Computed values

Compound	Symmetry	System	Method	Remark	Result
tetragonal Nb5Te4	I4/m	ε_biax = +1% in the (001) plane, all other strains zero	DFT (r2SCAN)	-	mean distance to the nearest neighbour 2.827 Å; shortest distance from Nb to its first shell of neighbours 2.811 Å; longest distance from Nb to its first shell of neighbours 3.037 Å
tetragonal CrPt5P	P4/mmm	uud spin arrangement	DFT (PBEsol)	-	mean distance to the nearest neighbour 2.516 Å
orthorhombic TaPt6Pb	Amm2	ε_biax = +1% in the (100) plane, all other strains zero	DFT (r2SCAN)	-	mean distance to the nearest neighbour 2.757 Å; shortest distance from Pt to its first shell of neighbours 2.705 Å; longest distance from Pt to its first shell of neighbours 3.175 Å
monoclinic Cs2KHS2O8	C2/m	in the unit cell of Cs2KHSe2O8	hybrid DFT (HSE06)	-	mean distance to the nearest neighbour 1.749 Å; mean distance from the S site to its 4 nearest neighbours 1.483 Å
rhombohedral ScGaN2	R-3m	in the unit cell of InGaN2	DFT (r2SCAN)	-	mean distance to the nearest neighbour 2.211 Å; mean distance from the Sc site to its 6 nearest neighbours 2.258 Å
Ir2InB	Cmcm	+1% uniaxial strain along [010], other dimensions held	DFT (r2SCAN)	-	mean distance to the nearest neighbour 2.371 Å; shortest distance from In to its first shell of neighbours 2.887 Å; longest distance from In to its first shell of neighbours 2.963 Å
orthorhombic WTi2Al3	Amm2	in the unit cell of WTi2Si3	DFT (r2SCAN)	-	mean distance to the nearest neighbour 2.622 Å; mean distance from the Al site to its first shell of neighbours 2.722 Å
monoclinic Ba2SrTi3O9	Cm	sheared by +1.5% between the [001] and [100] axes	DFT (r2SCAN)	-	mean distance to the nearest neighbour 2.071 Å; shortest distance from Ti to its first shell of neighbours 1.883 Å; longest distance from Ti to its first shell of neighbours 2.126 Å
hexagonal GdRhGa	P-62m	in the unit cell of LaRhGa	DFT (PBEsol)	-	mean distance to the nearest neighbour 2.774 Å; mean distance from the Gd site to its 15 nearest neighbours 3.279 Å
4H hexagonal Ag	-	uniaxial ε_[11-20] = +2%, ε_⊥ = 0	DFT (r2SCAN)	-	mean distance to the nearest neighbour 2.905 Å; shortest distance from Ag to its first shell of neighbours 2.905 Å; longest distance from Ag to its first shell of neighbours 2.949 Å
tetragonal VCu	P4/mmm	-	DFT (r2SCAN)	doubtful	mean distance to the nearest neighbour 2.486 Å; lattice constant a 2.486 Å; lattice constant c 3.972 Å
Sc5Sb4Se	I4/m	on the lattice of Sc5As4Se	DFT (r2SCAN)	-	mean distance to the nearest neighbour 2.695 Å; mean distance from the Sb site to its 6 nearest neighbours 2.757 Å
cubic Y2Zr6SO	Fm-3m	in the unit cell of Sc2Zr6SO	DFT (r2SCAN)	-	mean distance to the nearest neighbour 2.465 Å; mean distance from the Y site to its 12 nearest neighbours 3.340 Å
orthorhombic Sc3RhNi2Ge3	Amm2	sheared by +6.75% between the [001] and [010] axes	DFT (r2SCAN)	-	mean distance to the nearest neighbour 2.551 Å; shortest distance from Sc to its first shell of neighbours 2.715 Å; longest distance from Sc to its first shell of neighbours 3.458 Å
CoI2	-	atomically thin sheet, in the unit cell of CdI2	DFT (r2SCAN)	-	mean distance to the nearest neighbour 2.877 Å; height between the outermost atoms 2.934 Å; mean distance from the Co site to its 6 nearest neighbours 2.877 Å
W6CoPtNi4	Amm2	-4.5% biaxial strain in the (100) plane, other dimensions held	DFT (r2SCAN)	-	mean distance to the nearest neighbour 2.515 Å; shortest distance from Pt to its first shell of neighbours 2.532 Å; longest distance from Pt to its first shell of neighbours 2.688 Å
NaCu2LaAs2	P-3m1	on the lattice of NaCu2LaP2	DFT (r2SCAN)	-	mean distance to the nearest neighbour 2.574 Å; mean distance from the As site to its 3 nearest neighbours 2.346 Å
orthorhombic CoB	Pnma	sheared by +4.5% between the [100] and [010] axes	DFT (r2SCAN)	-	mean distance to the nearest neighbour 1.944 Å; shortest distance from Co to its first shell of neighbours 2.061 Å; longest distance from Co to its first shell of neighbours 2.179 Å
monoclinic Ca2ZrSnS6	P2_1/c	ε_biax = +1.6% in the (001) plane, all other strains zero	DFT (r2SCAN)	-	mean distance to the nearest neighbour 2.625 Å; shortest distance from Zr to its first shell of neighbours 2.565 Å; longest distance from Zr to its first shell of neighbours 2.598 Å
orthorhombic Fe7Pt	Cmmm	ε_biax = +2% in the (010) plane, all other strains zero	DFT (PBEsol)	-	mean distance to the nearest neighbour 2.454 Å; shortest distance from Fe to its first shell of neighbours 2.434 Å; longest distance from Fe to its first shell of neighbours 3.030 Å
tetragonal RhCo3Ag3Cu	P-4m2	ε_biax = -2.25% in the (110) plane, all other strains zero	DFT (PBEsol)	-	mean distance to the nearest neighbour 2.543 Å; shortest distance from Rh to its first shell of neighbours 2.647 Å; longest distance from Rh to its first shell of neighbours 2.708 Å
tetragonal AgPtCuAl5	P4mm	in the unit cell of CoPtCuAl5	DFT (r2SCAN)	-	mean distance to the nearest neighbour 2.585 Å; mean distance from the Ag site to its 8 nearest neighbours 2.695 Å
Hf2NbMo3	R-3m	+2% biaxial strain in the (0001) plane, other dimensions held	DFT (r2SCAN)	-	mean distance to the nearest neighbour 2.880 Å; shortest distance from Nb to its first shell of neighbours 2.724 Å; longest distance from Nb to its first shell of neighbours 2.724 Å
monoclinic AgCu	P2_1/m	uniaxial ε_[001] = +1.5%, ε_⊥ = 0	DFT (r2SCAN)	-	mean distance to the nearest neighbour 2.600 Å; shortest distance from Cu to its first shell of neighbours 2.504 Å; longest distance from Cu to its first shell of neighbours 3.100 Å
tetragonal Sb3Se3O2	I4/mmm	in the unit cell of Bi3Se3O2	r²SCAN+D3(BJ)	-	mean distance to the nearest neighbour 2.448 Å; mean distance from the Sb site to its first shell of neighbours 2.511 Å
tetragonal Y2ZnSi	P4/mmm	in the unit cell of La2ZnSi	DFT (PBEsol)	-	mean distance to the nearest neighbour 3.176 Å; mean distance from the Y site to its 14 nearest neighbours 3.385 Å
tetragonal Bi8O8Te3S	P4/mmm	sheared by +1.5% between the [110] and [001] axes	DFT (r2SCAN)	-	mean distance to the nearest neighbour 2.526 Å; shortest distance from O to its first shell of neighbours 2.308 Å; longest distance from O to its first shell of neighbours 2.363 Å
orthorhombic Ga3AlNP3	Pmm2	in the unit cell of Ga3AlNAs3	DFT (r2SCAN)	-	mean distance to the nearest neighbour 2.278 Å; mean distance from the P site to its 4 nearest neighbours 2.387 Å
LaPdMnGe2	I-4m2	spins 120° spiral	DFT (PBEsol)	-	mean distance to the nearest neighbour 2.654 Å
BaY2N2	I4/mmm	on the lattice of BaY2O2	DFT (r2SCAN)	-	mean distance to the nearest neighbour 2.557 Å; mean distance from the N site to its 4 nearest neighbours 2.201 Å
tetragonal perovskite KNbO3	-	sheared by +3.6% between the [110] and [001] axes	hybrid DFT (HSE06)	-	mean distance to the nearest neighbour 2.044 Å; shortest distance from O to its first shell of neighbours 1.826 Å; longest distance from O to its first shell of neighbours 2.071 Å
Re3Ir	Pm-3m	on the lattice of Mn3Ir	DFT (r2SCAN)	-	mean distance to the nearest neighbour 2.773 Å; mean distance from the Re site to its 12 nearest neighbours 2.773 Å